Calculated properties

According to the Bethe-Salpeter equation (on r²SCAN's bands, from G0W0's gap), arsenolite (As4O6) (space group Fd-3m) (gap: G0W0) has a computed lowest dipole-allowed excitonic transition energy (using the G_0W_0 gap) of 5.52 eV.
According to PBEsol, La2 Rh3 Si5 (space group Ibam) has a mean linear thermal expansion coefficient at 300 K (full QHA, PBEsol) of 8.3 ppm/K and a magnitude ratio of negative to positive mode contributions to the CTE at 300 K (PBEsol) of 6 %.
At the LDA level, Sn1 Zr7 (space group P4/mmm) shows a magnetic moment per atom of 0.00 μ_B/atom.
At the r2SCAN level, Au2 Ga1 In1 Mg2 (space group P-4m2) shows a volume per atom of 21.1 Å^3/atom.
At the G0W0@r²SCAN level, La2 O2 Te2 Zn1 (space group P-4m2) shows a minimum direct band gap Eg (G0W0 on r2SCAN) of 3.53 eV and a smallest vertical gap minus band gap by single-shot GW on r2SCAN orbitals of 0.59 eV.
According to r2SCAN, α-NbPt3 has a magnetic moment per atom of 0.00 μ_B/atom.
According to PBE, Nb1 Ta2 (space group Cmme) has a volume per atom of 18.2 Å^3/atom.
According to r2SCAN, H3 Ta1 Ti1 (space group R3m) has a heat of formation of -0.35 eV per atom.